Computed values

bare germanium (001) wafer surface, 2×1 reconstructed, reaction SiH3Cl(g) → SiH2Cl* + H* (dissociative adsorption) at the two atoms of one dimer (bare Ge and bare Ge), periodic surface cell, 2.56 nm² by r2SCAN+rVV10 -> d(Si–Ge) at the TS (bond formed) 2.59 Å, d(H–Ge) at the TS (bond formed) 1.68 Å, TS bond length of the Si–H bond that is cleaved 1.78 Å, lower-bound estimate of the transition structure's imaginary frequency 146 cm-1
clean Si0.75Ge0.25(001)-2×1, strained to the lattice of Si (−1.0%), reaction SiH3CH3(g) → SiH2CH3* + H* (dissociative adsorption; SiH2CH3 goes to the Ge atom and H to the Si atom) at the two atoms of one dimer (bare Si and bare Ge), 2.36 nm² cell by r2SCAN+rVV10 (remark: one random arrangement of the alloy) -> d(Si–Ge) at the TS (bond formed) 2.74 Å, d(H–Si) at the TS (bond formed) 1.56 Å, TS bond length of the Si–H bond that is cleaved 1.85 Å, lower-bound estimate of the transition structure's imaginary frequency 203 cm-1
H-passivated Si(001)-(2×1), reaction SiH4(g) + H* → SiH3* + H2(g) (exchange with a surface group; the two bonds swap partners) at a surface Ge atom next to Si, periodic surface cell, 2.36 nm² by r2SCAN+rVV10 -> d(Si–Ge) at the TS (bond formed) 2.74 Å, TS distance between the two H atoms that become bonded 1.10 Å, TS bond length of the Si–H bond that is cleaved 1.68 Å, TS bond length of the Ge–H bond that is cleaved 1.95 Å, lower-bound estimate of the transition structure's imaginary frequency 1328 cm-1
bare germanium (001) wafer surface, 2×1 reconstructed, reaction SiH3CH3(g) → SiH2CH3* + H* (dissociative adsorption; SiH2CH3 goes to the Ge atom and H to the B atom) at the two atoms of one dimer (bare Ge and bare B), periodic surface cell, 2.56 nm² by r2SCAN+rVV10 (remark: the saddle covers only a later part of the step; the saddle may be that of another motion) -> d(Si–Ge) at the TS (bond formed) 2.63 Å, d(H–B) at the TS (bond formed) 1.22 Å, TS bond length of the Si–H bond that is cleaved 1.93 Å, lower-bound estimate of the transition structure's imaginary frequency 73 cm-1